At the r²SCAN level, Mg3SnSe2Te2 (R3m) shows a hole mass (harmonic mean over directions) of 0.499 m_e.

At the LDA level, scheelite-type SrMoO4 (I41/a) shows a hole mass (harmonic mean over directions) of 2.417 m_e.

At the GGA-PBEsol level, tetragonal Ti2Pb3O5F4 (#139) (P = 4 GPa) shows a hole mass (harmonic mean over directions) of 1.541 m_e.

At the MS-PBEl level, orthorhombic K3BrI2 (#44) (remark: doubtful) shows a hole mass (harmonic mean over directions) of 5.892 m_e.

According to LDA, tetragonal Pb2CaS3 (#139) has a hole mass (harmonic mean over directions) of 0.154 m_e.

At the WC level, hexagonal silver aluminium oxide (#194) (shear strain of +1.2% between the [11-20] and [1-100] directions) (remark: doubtful) shows a hole mass (harmonic mean over directions) of 2.664 m_e.

According to mBJ, Sr2GaNbO6 (I4/m) (remark: doubtful) has a hole mass (harmonic mean over directions) of 1.592 m_e.

According to GGA-PBEsol, monoclinic Cr2GaNaO8 (#12) ((100) biaxial strain, ε = +2.4%) (remark: doubtful) has a hole mass (harmonic mean over directions) of 2.222 m_e.

According to GGA-PBEsol, tetragonal zircon bismuth orthovanadate (biaxially strained by +2.4% in the (001) plane, cell otherwise fixed) has a hole mass (harmonic mean over directions) of 0.904 m_e, an energy relative to the unstrained cell of 10.35 meV/atom and a mean in-plane stress, positive in tension of 4.851 GPa.

According to LDA (VWN), trigonal La2GeBr2 (#164) (remark: doubtful: the gap is so narrow that the bands may be inverted) has a hole mass (harmonic mean over directions) of 0.859 m_e.

According to TASK, hexagonal VNbLi2S4 (#187) has a hole mass (harmonic mean over directions) of 0.742 m_e.

According to r²SCAN, InAl3P4 (Amm2) has a hole mass (harmonic mean over directions) of 0.329 m_e.

At the rev-vdW-DF2 level, trigonal zirconium tungstate (#164) (remark: doubtful) shows a hole mass (harmonic mean over directions) of 3.378 m_e.

According to LAK, tetragonal titanium orthosilicate (#119) has a hole mass (harmonic mean over directions) of 3.595 m_e.

According to rVV10, orthorhombic SnSSe (#46) (remark: doubtful) has a hole mass (harmonic mean over directions) of 0.522 m_e.

At the HSE06+D3 level, CH4N2Te (Pnma) (remark: doubtful) shows a hole mass (harmonic mean over directions) of 2.136 m_e.

At the rSCAN level, orthorhombic AlGaBP3 (#44) shows a hole mass (harmonic mean over directions) of 0.290 m_e.

According to optB88-vdW, CaC2 (I4/mmm) (+4.5% biaxial strain in the (001) plane, other dimensions held) has a hole mass (harmonic mean over directions) of 2.472 m_e, an energy relative to the unstrained cell of 23.14 meV/atom and a mean in-plane stress, positive in tension of 4.610 GPa.

At the r2SCAN+D3(BJ) level, triclinic C4H8N10O8 (#2) ((010) biaxial strain, ε = +1.6%) (remark: doubtful) shows a hole mass (harmonic mean over directions) of 8.879 m_e.

According to r²SCAN, CdTe (P42/mnm) (+3.38% shear strain between [001] and [110]) has a hole mass (harmonic mean over directions) of 0.286 m_e, an energy relative to the unstrained cell of 1.379 meV/atom and a shear stress of 0.353 GPa. Experiment gives unstrained CdTe (zincblende, F-43m) a hole mass of 0.66 m_e.

At the rSCAN level, orthorhombic CFN (#44) (remark: doubtful) shows a hole mass (harmonic mean over directions) of 4.119 m_e.

According to GGA-PBEsol, wolframite-type ScTaO4 (P2/c) (+2.4% uniaxial strain along [010], other dimensions held) (remark: doubtful) has a hole mass (harmonic mean over directions) of 3.533 m_e.

According to LDA, orthorhombic ZnMg3CsPAs2 (#25) ((010) biaxial strain, ε = -1%) has a hole mass (harmonic mean over directions) of 0.377 m_e.

At the GLLB-SC level, alpha-boric oxide (#152) (uniaxially strained by +3% along [0001], zero transverse strain) (remark: doubtful) shows a hole mass (harmonic mean over directions) of 4.180 m_e.

According to AK13, hexagonal aluminium monosulfide (#194) has a hole mass (harmonic mean over directions) of 1.008 m_e.

At the r²SCAN level, trigonal Cd3Mg3S4Se2 (#156) ((0001) biaxial strain, ε = -3%) shows a hole mass (harmonic mean over directions) of 0.505 m_e, an energy relative to the unstrained cell of 14.03 meV/atom and a mean in-plane stress, positive in tension of -2.943 GPa.

At the r2SCAN+D3(BJ) level, triclinic C32H34N2O2S2 (#2) (P = 1.5 GPa) (remark: doubtful) shows a hole mass (harmonic mean over directions) of 7.202 m_e.

At the r2SCAN+D3(BJ)-ATM level, cubic potassium tetrathioarsenate (#217) shows a hole mass (harmonic mean over directions) of 1.472 m_e.

According to SCC-DFTB+LJ (tight binding), C22H12S2 (P21) (+3% shear strain between [010] and [100]) (remark: doubtful: the cells may differ in a second way, such as a distortion that only some of them made, so their differences needn't come from the stated change) has a hole mass (harmonic mean over directions) of 3.374 m_e.

At the v2-sregTM level, InGa4P2As3 (Imm2) shows a hole mass (harmonic mean over directions) of 0.338 m_e.

According to r²SCAN, alpha-dimagnesium tricarbide (P = 6 GPa) has a hole mass (harmonic mean over directions) of 1.191 m_e and a median energy of the optical transitions of 5.201 eV.

At the HLE17 level, Ca4PbBi2O2 (Pmm2) shows a hole mass (harmonic mean over directions) of 0.210 m_e.